DFT results

Q: What does WC give for Hf$_{6}$VSb$_{2}$ (No. 189) (remark: doubtful: it includes the strain energy of another functional's geometry)?
A: The formation energy is -0.33 eV atom⁻¹.

Task: estimate the SevenNet-0 (machine-learned potential) result for MgCd3O4 (Pmmm).
Answer: formation energy -1.41 eV atom⁻¹

Task: estimate the TM result for Ru4CoIr7 (C2) (remark: doubtful: it includes the strain energy of another functional's geometry).
Answer: formation energy 0.00 eV atom⁻¹

Task: estimate the PBEsol result for monoclinic SnGeTa2O6 (C2, monoclinic).
Answer: formation energy -2.17 eV atom⁻¹

Task: estimate the r²SCAN result for CaYTeSe (R3m).
Answer: formation energy -1.92 eV atom⁻¹

Task: estimate the PBEsol result for Cu3Au-type Pd$_{3}$Sn.
Answer: formation energy -0.54 eV atom⁻¹

Task: estimate the PET-OMAD-S (machine-learned potential) result for ordered Sr$_{0.25}$Ca$_{0.75}$Ag$_{2}$ (No. 5).
Answer: formation energy -0.26 eV atom⁻¹

Task: estimate the PET-MAD-S 1.6 (machine-learned potential) result for RhIn$_{4}$ (No. 123).
Answer: formation energy -0.25 eV atom⁻¹